DFT results

According to HSE, AgMnSe2(11-20) surface (P-3m1) (7.5 Å film) has a magnetization M of 1.00 μB per atom. According to WC, LaCoSb2(100) surface (P4/nmm) (6.5 Å film) has a magnetization M of 0.34 μB per atom. According to HSE12, a film with its surfaces parallel to the (111) planes of Mn8N (about 8 Å thick) has a magnetization M of 3.11 μB per atom. According to GGA-PBEsol, BaSrCuSi2O7 (P21) has a magnetization M of 0.08 μB per atom. According to r²SCAN, ScZr4Co5 (P4/mmm) has a magnetization M of 0.41 μB per atom. According to mBEEF, Cs2RuF2Br4 (I4/mmm) has a magnetization M of 0.22 μB per atom. According to LDA, K2Pd2CoS4(110) surface (Fmmm) (5.3 Å film) has a magnetization M of 0.24 μB per atom. At the vdW-DF2 level, the (010) surface of BaVSn2F8 (P-1) (11.0 Å film) shows a magnetization M of 0.25 μB per atom. According to SCAN, BiFeO3 (R-3c) has a magnetization M of 1.00 μB per atom. Measurements on BiFeO3 (perovskite) find a saturation moment per atom of 0.01 μB (in a saturating field, 5 K, weak ferromagnetism of canted antiferromagnet, epitaxial film, SQUID magnetometry). According to GGA-PBEsol, MgMn2F6(0001) surface (R-3) (15.2 Å film) has a magnetization M of 1.11 μB per atom. At the r²SCAN+D3(BJ) level, LuSc5IrO12 (P1) shows a magnetization M of 0.16 μB per atom. At the AM05 level, VInO3 (R3c) shows a magnetization M of 0.40 μB per atom. At the HSE level, MgCo5Ga4(110) surface (P4/mmm) (8.1 Å film) shows a magnetization M of 0.76 μB per atom. At the HSE level, LiMnF4(010) surface (P21/c) (4.6 Å film) shows a magnetization M of 0.67 μB per atom. At the r²SCAN level, Co2Pt2Ni3(100) surface (C2/m) (8.0 Å film) shows a magnetization M of 1.04 μB per atom. According to HSE, NiCu(001) surface (I41/amd) (15.7 Å film) has a magnetization M of 0.42 μB per atom. According to r²SCAN, Co2In3AgCu4 (Amm2) has a magnetization M of 0.36 μB per atom. According to GGA-PBEsol, Co3Al4(11-20) surface (R3m) (6.8 Å film) has a magnetization M of 0.51 μB per atom. According to r²SCAN+rVV10, γ′-TiCo3 (remark: doubtful) has a magnetization M of 0.70 μB per atom. According to HSE, Ru2Co2CuAl5(110) surface (P4/mmm) (4.2 Å film) (remark: doubtful) has a magnetization M of 0.33 μB per atom. According to r²SCAN, CoNi3Cu2(110) surface (P4mm) (3.5 Å film) has a magnetization M of 0.73 μB per atom. According to GGA-PBEsol, a film with its surfaces parallel to the (100) planes of FePt8 (about 8 Å thick ({110} on the underlying cubic axes), with Pd for the outermost Pt) has a magnetization M of 0.58 μB per atom. At the LDA level, NpSb2 (Cmce) shows a magnetization M of 1.24 μB per atom. At the HSE level, ScCo2(10-10) surface (P63/mmc) (8.2 Å film) shows a magnetization M of 0.91 μB per atom.